Task: estimate the ωB97M-V//r²SCAN+rVV10 result for HfCl4 adsorbed on a full inhibitor layer of benzoic acid (bound by PhCOOH + OH* → C7H5O2* + H2O; 5.0 per nm²) on a-HfO₂ (6.7 OH/nm²) (slab cell with a surface area of 1.19 nm²) (remark: not checked against measurements; one patch of a glass that a learned potential made).
Answer: molecular ΔE_ads (negative for binding) -0.49 eV

Q: What does optB88-vdW//r²SCAN+rVV10 give for tricarbonyl(trimethylenemethane)ruthenium adsorbed on a full inhibitor layer of acetone (bound by acetone → C3H5O* + ½ H2; 3.4 per nm²) on pristine TiN(100) (slab cell with a surface area of 1.78 nm²) (remark: not checked against measurements; its electronic state is in doubt)?
A: The molecular ΔE_ads (negative for binding) is -0.67 eV.

Task: estimate the rev-vdW-DF2//r²SCAN+rVV10 result for tetrakis(dimethylamido)hafnium adsorbed on a full inhibitor layer of butylsilane (bound by SiH3(nBu) → SiC4H11* + ½ H2; 4.7 per nm²) on bare W(110) (1.48 nm² cell) (remark: not checked against measurements).
Answer: molecular ΔE_ads (negative for binding) -0.54 eV

Q: What does optB88-vdW//r²SCAN+rVV10 give for HfCl4 adsorbed on a full inhibitor layer of p-toluidine (bound by toluidine → C7H8N* + ½ H2; 1.9 per nm²), less one molecule per cell, on bare Ru(0001) (1.57 nm² cell) (remark: not checked against measurements)?
A: The molecular ΔE_ads (negative for binding) is -2.64 eV.

Q: What does ωB97M-V//r²SCAN+rVV10 give for H2 adsorbed on methylated amorphous SiO2 (a model of SiOCH), with 2.8 Si-CH3 and 1.4 OH per nm², carrying the product of O-H* + MoCp2H2 → O-MoH2(C5H5)* + CpH (slab cell with a surface area of 1.45 nm²) (remark: not checked against measurements; one patch of a glass that a learned potential made; the slab may have a lower form)?
A: The molecular ΔE_ads (negative for binding) is -0.24 eV.